Calculations on Nb3Ru4Al (space group R-3m) (lattice parameters set to Nb3Ru4In values) with PET-MAD-S 1.6 (machine-learned potential) yield a G_VRH of 67.12 GPa, an aggregate Young's modulus Y (VRH) of 178.1 GPa, a C11 of 253.2 GPa, a C12 of 123.0 GPa, a C13 of 127.3 GPa and a C33 of 279.4 GPa.